First-principles data

r2SCAN meta-GGA predicts that the Si(001) surface with 1 B, 1 Cl and 4 H atoms added (configuration 146697) has a ΔE vs. initial structure of -4.93 eV.
r2SCAN+rVV10 predicts that CsLiRu2As2 (space group P4mm, #99) has a V/N of 23.6 Å^3/atom.
r2SCAN meta-GGA predicts that Pd4InGaAl2 (space group P21, #4) has a calculated density of 8.97 g/cm^3, a decomposition energy ΔE_d (compound minus competing phases) of 26 meV per atom, an E_coh per atom of 4.35 eV/atom and a density of states at the Fermi level of 0.28 per eV per atom.
r2SCAN meta-GGA predicts that Y3MgNi2Ag (space group Pmmn, #59) has a V/N of 21.8 Å^3/atom.
VASP (PBEsol with hybrid band edges) predicts that cubic GaN:Mg containing 30% cubic AlN (dopant concentration 10^16 cm⁻³, growth temperature 960 °C, anion share 1) has an acceptor ionization energy of 0.222 eV.
r2SCAN meta-GGA gives ErNi2Sn2 (space group P4/nmm, #129) (remark: 4f levels left out) a calculated electronic band gap of 0.00 eV.
r2SCAN+rVV10 predicts that Ba2PtH (space group P3m1) has a calculated density of 6.15 g/cm^3, a decomposition energy ΔE_d (compound minus competing phases) of 112 meV per atom, an E_coh per atom of 3.83 eV/atom and a density of states at the Fermi level of 0.76 per eV per atom.
DFT-LDA predicts that BaScCu8 (space group R3m, #160) (compare: mixture) has a calculated LDA band gap of 0.00 eV.
r2SCAN+rVV10 gives Cs2CaSnCl6 (space group Fm-3m) a formation enthalpy of -2.18 eV/atom.
Our DFT code (r2SCAN) predicts that (P, S)-codoped ZnTe (10^17.5 and 10^17.5 cm⁻³, respectively) grown at 1000 °C and an anion share of 1 has a log₁₀(p/cm⁻³) of 19.47, an acceptor ionization energy of 0.0447 eV, a log10 of the number of compensating elementary charges per cm³ of 14.66 and a chemical-potential supersaturation of -0.490 eV.
HSE06+D3 predicts that AgAlI4 (space group I-42m, #121) has a calculated electronic band gap of 3.88 eV.
r2SCAN+rVV10 predicts that KSmSe2 (space group R-3m, #166) has a calculated density of 4.85 g/cm^3 and a decomposition energy ΔE_d (compound minus competing phases) of -174 meV per atom.